We ran a collision-limit estimate on ωB97M(2)//PBE0-D3(BJ) with Lindemann falloff on the gas-phase reaction Zn(C2H5)I → Zn(C2H5) + I (remark: not checked against measurements) and found that its log10 of an upper bound on the rate constant in s⁻¹ (300 °C, in 100 Pa of N2) is -14.1.
We ran r2SCAN+rVV10 on the etch step (*O)2SiF2 + HF(g) + H2O(g) → (*O)SiF3 + *OH + H2O(g) (HF breaking the Si-O back bond, with H2O as the proton's relay) on SiO2(0001) (α-quartz) with a surface hydroxyl density of 9.7 nm⁻² in the form of geminal silanols (1.44 nm² surface cell) (remark: this method missed its lab check on barriers; a better way to the gas may need less; a higher saddle may lie on the way; a lower path may exist; the saddle covers only a later part of the step) and found that its overall barrier (largest rise from any state to a later one, desorption included) is 1.27 eV.
We ran a collision-limit estimate on r2SCAN-D4//PBE0-D3(BJ) on the gas-phase reaction [La(OMe)3]2 → 2 La(OMe)3 (remark: not checked against measurements) and found that its log10 of an upper bound on the high-pressure rate constant in s⁻¹ (200 °C) is -2.2, its log10 of an upper bound on the high-pressure rate constant in s⁻¹ (300 °C) is 1.6 and its log10 of an upper bound on the high-pressure rate constant in s⁻¹ (400 °C) is 4.2.
When dissociative electron capture by gaseous SiF3(OCH2CF3) to form the SiF3⁻ anion and neutral OCH2CF3 is calculated with r2SCAN-D4//ωB97X-D3(BJ) (remark: not checked against measurements), the thermochemical threshold energy at 0 K is 2.90 eV.
We ran transition-state theory on optB88-vdW//r2SCAN+rVV10 on an inhibitor layer of pyridine (bound by pyridine → pyridine*) on wurtzite CoO(0001) with 5.7 bridging OH per nm² (a model of cobalt's native oxide) (1.40 nm² cell, 0.7 molecules per nm²) (remark: r2SCAN+rVV10 missed its lab check on layers' densities and losses; this layer may not form; this method nearly closes the oxide's gap) and found that its log10 of the rate constant of molecular desorption in s⁻¹ (150 °C) is 4.7, its log10 of the rate constant of molecular desorption in s⁻¹ (250 °C) is 7.0, its log10 of the rate constant of molecular desorption in s⁻¹ (350 °C) is 8.6 and its log10 of the rate constant of molecular desorption in s⁻¹ (450 °C) is 9.7.
We ran RPBE//rev-vdW-DF2 on the reaction Ru(EtCp)(dmpd)* + H* → Ru(EtCp)* + Hdmpd* on Ru(0001) (Hdmpd: 2,4-dimethyl-1,3-pentadiene, dmpd: 2,4-dimethylpentadienyl) (remark: an adsorbed state has a lower form, perhaps behind a barrier; the path may rise further; only an estimate, as no saddle converged) and found that its activation barrier from the separately adsorbed reactants is 1.49 eV.
When dissociative electron ionisation of an isolated FNO molecule giving neutral NF, O⁺ and 2 outgoing electrons is calculated with B2GP-PLYP-D3(BJ)//ωB97X-D3(BJ) (remark: not checked against measurements), the thermochemical threshold energy at 0 K is 19.26 eV.
We ran BEEF-vdW on rescaled rev-vdW-DF2 geometries on outward migration of hydrogen at Cu(111) (areal density 2.0 H atoms/nm², from the strongest binding site no more than 2.15 Å below the surface to the strongest one on it) and found that its overall barrier (without zero-point energy) is 0.02 eV.
We ran r2SCAN on wurtzite AlN with Ca on 16.7% of the cation sites and Zr on 16.7% of the cation sites ((0001) film at +2% biaxial strain, one quasi-random Al32Ca8Zr8N48 cell) (remark: not checked against measurements) and found that its longitudinal sound speed along c at open circuit is 7.90 km/s.
When the polar Pca2₁ phase of ZrO2 with 3.12 cat.% Gd and 3.12 cat.% Ta (cell and ions relaxed to zero stress, single Zr30GdTaO64 SQS cell) is calculated with LDA, the mean static permittivity (at fixed strain) is 24.8, the static permittivity along the long axis a (at fixed strain) is 21.5, the static permittivity along b (at fixed strain) is 27.1 and the static permittivity along the polar axis c (at fixed strain) is 25.8.
We ran optB88-vdW//r2SCAN+rVV10 on the reaction InMe3 → InMe2* + Me* (InMe3 = trimethylindium) at a full inhibitor layer of aniline (bound by aniline → C6H6N* + ½ H2; 2.6 per nm²) on bare Mo(110) (1.54 nm² cell) (remark: not checked against measurements) and found that its reaction energy (from the separated reactants to the adsorbed products) is 1.12 eV.
When the aqueous cleavage of the Si-Si bond of SiH2(SiH3)-SiH3 (a cluster model of silicon) by OH⁻ (3 further explicit waters, etchant at 1 mol/L, associative path) is calculated with DLPNO-CCSD(T)/CBS//B3LYP-D4 plus ωB97M-V/SMD solvation (remark: this method missed its lab check), the Gibbs energy barrier at 25 °C (largest rise from the reactants or any minimum reached first) is 60.1 kJ/mol and the log10 of the Eyring rate per bond in s⁻¹ (25 °C, 1 mol/L of etchant) is 2.3.
When C migration by the interstitial mechanism in β-Ga2O3 (C2/m) (path: the lowest for long-range travel along one line, charge +4) is calculated with PBEsol (remark: a rival form or path lies close; not checked against measurements), the migration volume (positive if pressure raises the barrier) is -0.3 Å³, the slope of the migration barrier with tensile biaxial strain in the (001) plane is -2 meV/% and the slope of the migration barrier with tensile strain under uniaxial stress along [100] is 6 meV/%.
We ran r2SCAN+rVV10 on the band of the Ge-O stretch of OH bonded to Ge (4 modes per cell) on Ge(100)-(2×1) with coadsorbed OH and H (one pair per dimer, all OH along one edge of the dimer row) (cell area 1.3 nm²) and found that its harmonic wavenumber of the band's lowest mode is 639 cm-1 and its harmonic wavenumber of the band's highest mode is 657 cm-1.
When the reaction Si2H6* → SiH3SiH2* + H* on Si-terminated C54-TiSi2(111) precovered with 8.8 Br per nm² (1.36 nm² cell) is calculated with harmonic transition-state theory on rev-vdW-DF2 (remark: this method missed its lab check on clean surfaces' barriers; the surface itself rearranges; the layer has a lower arrangement that the search missed; the search may have missed a lower arrangement of the layer; may include a further rebuilding of the surface; the layer is metastable), the log10 of the forward rate constant in s⁻¹ (200 °C) is -3.0, the log10 of the forward rate constant in s⁻¹ (300 °C) is -0.5 and the log10 of the forward rate constant in s⁻¹ (400 °C) is 1.3.
When a 5-atom Mo cluster on bare RuO2(110) (lowest form found, unreacted with the surface) is calculated with PBEsol (remark: the same calculation in r2SCAN+rVV10 missed its lab check; includes a change of the slab's own moment; a larger cell may hold a lower, longer shape; rests on an intact structure that is metastable against reacting with the surface; the slab's magnetism may be an artefact), the binding energy per atom against isolated adatoms (positive if bound) is 0.94 eV and the energy to detach one atom as an isolated adatom is 1.53 eV.